DFT results

r2SCAN+rVV10 run on monoclinic LiSn2SbTe4 in P2/m, #10 finished: CIELAB lightness L* = 84, a* value = 0.00, color parameter b* = 6, chroma (C*ab) = 6
DFT (r2SCAN) run on monoclinic Tl2AgBiF6 in C2/m, #12 finished: Vzz(Tl) = -4.51 ×10²¹ V/m², ηQ(Tl) = 0.60, Vzz(Ag) = 4.62 ×10²¹ V/m², ηQ(Ag) = 0.11, Vzz(Bi) = -6.22 ×10²¹ V/m², ηQ(Bi) = 0.36
DFT (r2SCAN) run on cubic ordered Ba0.5Sr0.5Al2 in F-43m, #216 finished: atomic volume = 25 Å3/atom
DFT (r2SCAN) run on La2AgAu4Si3 in P-4m2 finished: atomic volume = 20 Å3/atom
DFT (r2SCAN) run on trigonal SrYAu2Ge2 in P-3m1, #164 finished: imaginary part of the interband dielectric function at 0.5 eV = 25, imaginary part of the interband dielectric function at 0.75 eV = 20, imaginary part of the interband dielectric function at 1 eV = 34, imaginary part of the interband dielectric function at 1.25 eV = 31, imaginary part of the interband dielectric function at 1.5 eV = 29, imaginary part of the interband dielectric function at 2 eV = 10
DFT (r2SCAN) run on tetragonal Ta4NbW4 in I4/mmm, #139 finished: shear elastic modulus = 68.0 GPa, Young's modulus = 187 GPa, Poisson ratio (ν) = 0.37, crystallographic density Dx = 16.9 g/cm^3, bulk modulus −V(∂P/∂V) = 245 GPa, universal anisotropy factor AU = 0.15
DFT (r2SCAN) run on orthorhombic LiBaSmS3 in Pnma, #62 (remark: 4f levels left out) finished: energy above the convex hull = 0.0 meV atom⁻¹, crystallographic density Dx = 4.39 g/cm^3
r2SCAN+rVV10 shifted to the HSE06 gap run on monoclinic C22H28N2O2S2 in C2, #5 finished: long-wavelength index of refraction = 1.72, electronic dielectric constant = 2.95, real part of the complex refractive index at 589 nm = 1.75, Δn(λ → ∞) = 0.171, birefringence Δn at 589 nm = 0.188, constringence = 34
r2SCAN+rVV10 run on orthorhombic CsMnScSe3 in Cmcm, #63 finished: b-axis hole effective mass = 2.3 m0, hole effective mass along the c axis = 4.8 m0, mh* (∥ a) = 8.5 m0
DFT (r2SCAN) run on orthorhombic Sc4CCl6 in Pbam, #55 finished: Sc 3d projected DOS at the Fermi level (states/eV per Sc atom) = 0.89, C 2p projected DOS at the Fermi level (states/eV per C atom) = 0.031, Cl 3p projected DOS at the Fermi level (states/eV per Cl atom) = 0.037
r2SCAN+U run on rhombohedral PbCr3(BO3)4 in R32, #155 finished: atomic volume = 10 Å3/atom
DFT (r2SCAN) run on orthorhombic Nb4Cr3Ru in Pmmm, #47 finished: Vzz(Ru) = 4.57 ×10²¹ V/m², ηQ(Ru) = 0.05, absolute value of the nuclear quadrupole coupling constant of ruthenium = 50.9 MHz, highest Ru NQR frequency = 15.3 MHz